- SrLa2S2F4 (I4/mmm, #139), (100) facet, 4.0 Å film: r2SCAN surface energy 0.58 J/m²
- Ag-Al compound Ag4Al (I4/m, #87), (110) facet, 9.0 Å film: WC (remark: doubtful: it includes the strain energy of another functional's geometry) surface energy 1.26 J/m²
- BaSr2Au6 (P6/mmm), (10-10) surface, 21.4 Å film: PBEsol surface energy 0.84 J/m²
- Cu-In compound Cu8In (I4/mmm, #139), (100) facet, 15.5 Å film: LDA (remark: doubtful: it includes the strain energy of another functional's geometry) surface energy 2.17 J/m²
- Y-Ir-In compound Y2IrIn (P4/mmm, #123), (110) facet, 12.1 Å film: BEEF-vdW (remark: doubtful: it includes the strain energy of another functional's geometry) surface energy 1.04 J/m²
- Ba-Ni compound BaNi3 (R-3m, #166), (11-20) facet, 8.1 Å film: PBEsol surface energy 1.35 J/m²
- CaTiIr2Ge (calcium titanium iridium germanide) (I-4m2, #119), (100) facet, 6.0 Å film: r²SCAN+D3(BJ)+SOC surface energy 1.77 J/m²
- MgZnGa (C2/m), (010) surface, 8.5 Å film: LDA (remark: doubtful: it includes the strain energy of another functional's geometry) surface energy 0.96 J/m²
- TaWSi4 (tantalum tungsten silicide) (P4/mmm, #123), (101) facet, 12.0 Å film: SOGGA surface energy 2.64 J/m²
- Pd-Cu-Zn compound Pd3CuZn (Cmcm, #63), (010) facet, 8.3 Å film: r2SCAN surface energy 1.67 J/m²
- BeHg2Te3 (Cmc21), (100) surface, 6.5 Å film: PBEsol surface energy 0.19 J/m²
- Ti-Ta compound Ti2Ta5 (I4/mmm, #139), (100) facet, 4.9 Å film: HSE06 (remark: doubtful: it includes the strain energy of another functional's geometry) surface energy 2.30 J/m²
- La-Y-Ru-Cu compound LaYRuCu (F-43m, #216), (110) facet, 4.9 Å film: PBEsol surface energy 0.85 J/m²
- ZrHgS2 (zirconium mercury sulfide) (R-3m, #166), (11-20) facet, 5.4 Å film: SG4 (remark: doubtful: it includes the strain energy of another functional's geometry) surface energy 0.66 J/m²
- Rb2K2BeAs2 (R-3m), (11-20) surface, 5.7 Å film: PET-OMAD-S (machine-learned potential) surface energy 0.22 J/m²
- Ti2Pd3 (Cmcm), (100) surface, 14.1 Å film: HSE06 (remark: doubtful: it includes the strain energy of another functional's geometry) surface energy 1.95 J/m²
- Ag2HgGeS2Te2 (Fmm2, #42), (110) facet, 9.0 Å film: r2SCAN (remark: doubtful: the cells may differ in a second way, such as a distortion that only some of them made, so their differences needn't come from the stated change) surface energy 0.27 J/m²
- CsPbCl2Br (P4/mbm), (101) surface, 9.4 Å film: r2SCAN surface energy 0.19 J/m²
- In2GaAlTe4 (indium gallium aluminum telluride) (I-42m, #121), (100) facet, 16.6 Å film: N12 (remark: doubtful: it includes the strain energy of another functional's geometry) surface energy 0.11 J/m²
- Nb4SiBi2 (I4/mcm, #140), (100) facet, 10.5 Å film: r²SCAN+SOC (remark: doubtful: it includes the strain energy of another functional's geometry) surface energy 1.32 J/m²
- SrNbNO2 (I4cm, #108), (100) facet, 11.1 Å film: r2SCAN surface energy 1.26 J/m²
- MgScNi (P4/mmm), (110) surface, 9.0 Å film: PBEsol surface energy 1.25 J/m²
- BaCo2Ga5 (Immm), (100) surface, 6.1 Å film: MACE-MPA-0 (machine-learned potential) surface energy 0.90 J/m²
- Mg-La-Pt-Ag compound Mg4La2PtAg (Amm2, #38), (010) facet, 11.0 Å film: HISS (remark: doubtful: it includes the strain energy of another functional's geometry) surface energy 0.97 J/m²
- Ti3Cr2N5 (titanium chromium nitride) (Immm, #71), (001) facet, 14.6 Å film: MS-PBEl (remark: doubtful: it includes the strain energy of another functional's geometry) surface energy 2.57 J/m²
- Ni3Sb2As2 (P21/c, #14), (010) facet, 9.5 Å film: HSE06 (remark: doubtful: it includes the strain energy of another functional's geometry) surface energy 0.81 J/m²
- Ca-In-Bi compound CaIn2Bi2 (P63/mmc, #194), (0001) facet, 9.2 Å film: HSE06 (remark: doubtful: it includes the strain energy of another functional's geometry) surface energy 0.63 J/m²
- Al6PAs5 (C2, #5), (100) facet, 17.9 Å film: r²SCAN+D3(BJ) (remark: doubtful: it includes the strain energy of another functional's geometry) surface energy 1.01 J/m²
- SrIrNiSb2 (P4/nmm), (100) surface, 11.4 Å film: PBEsol surface energy 0.86 J/m²
- SrCaInN (strontium calcium indium nitride) (Cmcm, #63), (001) facet, 9.9 Å film: HSE06 (remark: doubtful: it includes the strain energy of another functional's geometry) surface energy 0.63 J/m²
- WMoGe2 (P-6m2), (11-20) surface, 9.5 Å film: optB88-vdW (remark: doubtful: it includes the strain energy of another functional's geometry) surface energy 1.93 J/m²
- Cs2WO2F4 (C2/m), (010) surface, 12.3 Å film: PBEsol surface energy 0.18 J/m²